First-principles data

Ce3CdAlS7 (space group P63)
functional: r²SCAN
magnetic moment on the cerium atom: 0.99 Bohr magnetons

Cu2Ti3W(PO4)6 (space group P1)
functional: r2SCAN+U
magnetic moment on the tungsten atom: 0.93 Bohr magnetons

C20H40CuN6O8 (space group P-1)
functional: r2SCAN+rVV10
magnetic moment on the copper atom: 0.64 Bohr magnetons

RbCuPuBr6 (space group C2/c)
functional: r2SCAN+U+rVV10
magnetic moment on the copper atom: -0.21 Bohr magnetons
magnetic moment on the plutonium atom: 4.30 Bohr magnetons

Sc2AuAl3 (space group R-3m)
functional: r²SCAN
magnetic moment on the scandium atom: 0.16 Bohr magnetons

C24H26CuO4 (space group P-1)
functional: r2SCAN+rVV10
magnetic moment on the copper atom: 0.64 Bohr magnetons

NbFe4Ni (space group F-43m)
functional: r²SCAN
magnetic moment on the niobium atom: -0.82 Bohr magnetons
magnetic moment on the iron atom: 2.47 Bohr magnetons
magnetic moment on the nickel atom: 0.70 Bohr magnetons

PbGdF5 (space group C2/c)
functional: r²SCAN
magnetic moment on the gadolinium atom: 6.87 Bohr magnetons

CaLa2Ni6Pt3 (space group R-3m)
functional: r²SCAN
magnetic moment on the lanthanum atom: -0.06 Bohr magnetons
magnetic moment on the nickel atom: 0.34 Bohr magnetons

Na4Ce2Cl9 (space group P-3c1)
functional: r2SCAN+U
magnetic moment on the cerium atom: 1.30 Bohr magnetons

La2EuH8 (space group Immm)
functional: r²SCAN
magnetic moment on the europium atom: 6.58 Bohr magnetons

HgVBr3 (space group P-1)
functional: r2SCAN+U+rVV10
magnetic moment on the vanadium atom: 1.89 Bohr magnetons